Relaxed structures from a DFT study of the reaction AlI3* → AlI2* + I* on Al/Sc-terminated Al3Sc(111) precovered with 2.5 (MeCp) per nm²

They can include metastable forms and reference structures, such as a clean host or a free molecule. Learned potentials proposed many of the starting structures, and made any amorphous part.

A slab (Al84C30H35Sc28), relaxed in rev-vdW-DF2 with the first 56 atoms held:
177
Lattice="15.3199 0 0 -7.66 13.2674 0 0 0 25" pbc="T T F"
Sc 0 0 6
Al 7.66 0 6
Al 2.736 0.948 6
Al 10.396 0.948 6
Sc 5.471 1.895 6
Al 13.131 1.895 6
Al 0.547 2.843 6
Al 8.207 2.843 6
Al 3.283 3.791 6
Sc 10.943 3.791 6
Al -1.641 4.738 6
Al 6.019 4.738 6
Sc 1.094 5.686 6
Al 8.754 5.686 6
Al -3.83 6.634 6
Al 3.83 6.634 6
Al -1.094 7.581 6
Sc 6.566 7.581 6
Al 1.641 8.529 6
Al 9.301 8.529 6
Sc -3.283 9.477 6
Al 4.377 9.477 6
Al -0.547 10.424 6
Al 7.113 10.424 6
Al -5.471 11.372 6
Sc 2.189 11.372 6
Al -2.736 12.32 6
Al 4.924 12.32 6
Al 6.019 0.316 8.364
Al 13.678 0.316 8.364
Al 1.094 1.264 8.364
Sc 8.754 1.264 8.364
Al 3.83 2.211 8.364
Al 11.49 2.211 8.364
Sc -1.094 3.159 8.364
Al 6.566 3.159 8.364
Al 1.641 4.107 8.364
Al 9.301 4.107 8.364
Sc 4.377 5.054 8.364
Al 12.037 5.054 8.364
Al -0.547 6.002 8.364
Al 7.113 6.002 8.364
Al 2.189 6.95 8.364
Sc 9.848 6.95 8.364
Al -2.736 7.897 8.364
Al 4.924 7.897 8.364
Sc 0 8.845 8.364
Al 7.66 8.845 8.364
Al -4.924 9.793 8.364
Al 2.736 9.793 8.364
Al -2.189 10.74 8.364
Sc 5.471 10.74 8.364
Al 0.547 11.688 8.364
Al 8.207 11.688 8.364
Sc -4.377 12.636 8.364
Al 3.283 12.636 8.364
Sc 12.02 0.638 10.725
Al -0.575 1.604 10.734
Sc 2.156 2.532 10.709
Al 12.614 3.47 10.748
Sc 7.684 4.442 10.689
Al 10.392 5.415 10.744
Sc -2.193 6.322 10.695
Sc 3.299 8.192 10.721
Sc 8.771 10.137 10.728
Sc -1.086 11.992 10.699
Al 4.39 0.686 10.799
Al 7.086 1.602 10.834
Al 9.8 2.498 10.765
Al 4.938 3.447 10.756
Al -0.002 4.439 10.826
Al 2.715 5.341 10.818
Al 5.501 6.304 10.827
Al 0.549 7.253 10.832
Al 8.204 7.282 10.813
Al -4.364 8.233 10.821
Al -1.651 9.156 10.821
Al 6.035 9.151 10.818
Al 1.132 10.119 10.818
Al 3.824 11.065 10.824
Al 6.529 11.972 10.755
Al -5.963 12.973 10.753
Al -3.806 11.078 10.852
Al 1.624 12.955 10.867
Sc -0.003 0.013 13.021
Sc 10.935 3.797 13.03
Al 3.848 6.511 13.034
Al -0.491 10.366 13.03
Al 10.335 1.045 13.147
Al 0.447 2.765 13.111
Al 3.438 3.678 13.076
Al 5.988 4.559 13.075
Al -1.703 4.696 13.128
Al 8.85 5.681 13.102
Al -1.065 7.603 13.132
Al 1.602 8.505 13.114
Al 9.324 8.473 13.083
Al 4.429 9.533 13.09
Al -5.48 11.515 13.116
Al 4.998 12.302 13.137
Al -2.716 12.537 13.085
Al 7.575 0.129 13.156
Al 13.12 1.907 13.228
Al 8.184 2.855 13.241
Al 11.47 6.616 13.165
Al 7.097 10.482 13.154
Al 2.75 0.976 13.287
Sc 1.083 5.583 13.627
Sc 6.563 7.556 13.567
Sc -3.297 9.545 13.571
Sc 2.21 11.416 13.64
Sc 5.495 1.906 14.419
H 7.402 5.236 15.618
C 6.988 6.242 15.648
C -4.064 10.78 15.642
C -2.642 10.797 15.642
H -4.716 11.652 15.635
H -2.026 11.692 15.609
H 1.31 2.982 15.703
C 1.247 4.071 15.707
H 3.388 4.666 15.673
C 2.347 4.969 15.701
H 4.779 5.891 15.672
C 5.61 6.585 15.677
C 7.729 7.442 15.83
C -4.476 9.437 15.841
C 0.995 11.323 15.818
C 1.658 12.58 15.841
H 8.844 0.288 15.893
H 11.519 1.101 15.91
C 1.84 6.279 15.894
H 8.808 7.478 15.95
C 5.511 7.987 15.857
C -2.192 9.464 15.851
C 1.986 10.307 15.879
C 3.253 10.945 15.935
H -0.077 11.167 15.857
C 3.059 12.354 15.941
H -2.129 4.653 15.983
C 0.055 4.809 15.956
C 0.426 6.18 16.032
H -2.462 6.65 16.045
H 2.437 7.181 16.009
H 4.583 8.532 16.002
C 6.823 8.528 15.978
C -3.326 8.619 15.99
H 9.82 9.113 15.985
H -1.156 9.155 15.982
H 1.797 9.239 15.953
H 8.084 10.304 16.023
H 5.096 13.095 16.008
H 8.715 2.547 16.09
H -1.26 3.114 16.073
H 4.215 10.463 16.07
H 11.092 6.66 16.183
H 6.359 10.631 16.187
C 11.742 0.108 16.332
H -0.243 7.005 16.267
C -1.23 4.168 16.386
C 7.149 9.914 16.45
H 4.111 0.015 16.528
C 4.757 0.887 16.544
C -3.312 7.202 16.465
C 6.176 0.882 16.605
C 4.326 2.234 16.569
H 3.294 2.569 16.581
C 5.481 3.058 16.647
H 6.806 -0.001 16.676
C 6.633 2.226 16.688
H 5.495 4.14 16.75
C 8.04 2.679 16.955
H 8.061 3.745 17.223
H 11.758 0.21 17.432
H -1.301 4.196 17.488
H 7.257 9.921 17.549
H -3.224 7.168 17.565
H 8.472 2.115 17.798
